First-principles data

Calculations on the reaction NH3* + Cl* → NH2* + HCl* on Rh(111) precovered with 4.0 Cl per nm² (simulation cell of 1.01 nm² in the surface plane) with optB88-vdW//rev-vdW-DF2 (remark: the same calculation in rev-vdW-DF2 missed its lab check on clean surfaces' barriers; an adsorbed state may be short-lived; only an estimate, as no saddle converged) yield a reverse Ea relative to isolated adsorbed products of 0.23 eV. With r2SCAN+rVV10//rev-vdW-DF2, we obtain for the reaction MoOCl4* → MoOCl3* + Cl* on Mo(110) precovered with 5.3 O per nm² (1.12 nm² cell) (remark: the same calculation in rev-vdW-DF2 missed its lab check on clean surfaces' barriers; it may split as it lands; the layer rearranges into a higher form than its reference, and a lower one may exist) a reverse Ea relative to isolated adsorbed products of 0.95 eV.